We ran r²SCAN+rVV10 on tetragonal P42/nmc HfO$_2$ with Sc substituting 6.25% of the cation sites and charge-compensating vacancies on 1.56% of the O sites (coherent with the (111) plane of the polar phase at -2% biaxial strain, in its own most stable orientation, one SQS supercell (Hf$_{30}$Sc$_2$O$_{63}$)) (remark: the tetragonal cell is distorted, and is tetragonal only on average) and found that its effective number of nearest neighbors of Sc is 6.3, its mean bond length at Sc sites is 2.156 Å and its mean bond length at Hf sites is 2.126 Å.